First-principles data

compound  symmetry  case  method  remark  result
(010) Hf3BSe3 surface  P21/m, monoclinic  d_slab = 5.3 Å  r²SCAN  -  surface energy per unit area 1.69 J/m^2
OsFrF6  R-3, rhombohedral  -  r²SCAN  doubtful  conduction-band effective mass 6.54 m₀
AlGa3Zr3  -  (100)-oriented film, thickness: approx. 10 Å, indexing: ordered cell, substitution: In for outermost Al  r²SCAN  -  WF 3.85 eV
Cu4PtLa  F-43m, cubic  -  optB86b-vdW  -  DOS near E_F (about ±0.4 eV) 0.461 states/eV per atom
In2MnNiO6  P21/c  (010) surface, 8.0 Å film  PBEsol+U  -  conduction band minimum below the vacuum level 5.20 eV
SnSSe  -  antimony-for-sulfur substitution in a sheet, 1 out of 12  HSE06  doubtful  ionization potential (IP) 6.36 eV
KBH4  P42/nmc  (001) surface, 13.0 Å film  MACE-MPA-0 (machine-learned potential)  -  surface energy per unit area 0.20 J/m^2
cubic PbRbBr3  -  -  r²SCAN  -  conduction-band effective mass 0.22 m₀
Zn3PBrI2  Pm, monoclinic  germanium-for-phosphorus substitution, 1 out of 4  PBEsol  doubtful  total magnetization of the cell 0.333 μ_B; maximum local spin moment 0.056 μ_B
Co10Fe3Mn  Pm, monoclinic  -  r²SCAN  -  magnetic moment per atom 2.15 μB per atom
CrTa2S5Se  Cm, monoclinic  phosphorus-for-selenium substitution, 1 out of 4  r2SCAN+D3(BJ)  -  DOS near E_F (about ±0.4 eV) 0.272 states/eV per atom; spin polarization ratio near the Fermi energy -89.72 %; total magnetization of the cell 9 μ_B; maximum local spin moment 2.452 μ_B
(100) GaPd2Mn surface  I4/mmm, tetragonal  d_slab = 5.9 Å  PBEsol+DMFT  -  largest screened d-shell local moment in the paramagnetic phase 4.074 μ_B; maximum equal-time d-shell moment 4.127 μ_B
Co2RbSe2  I4/mmm, tetragonal  -  HSE12s  doubtful  volume per atom 23.6 Å3/atom
Ga2SnTe  I-42d  (110) surface, 6.5 Å film  HSE06  -  conduction band minimum below the vacuum level 4.35 eV
(10-11) Ti6ZrSb6 surface  P6/mmm, hexagonal  d_slab = 4.3 Å  vdW-DF2  -  DOS near E_F (about ±0.2 eV) 0.999 states/eV per atom
InAl2N2As  Cm  neutral N-on-As antisite (next to 3 Al and 1 In), 36-atom cell, from the pure elements  LDA  doubtful: it includes the strain energy of another functional's geometry  E_form -2.22 eV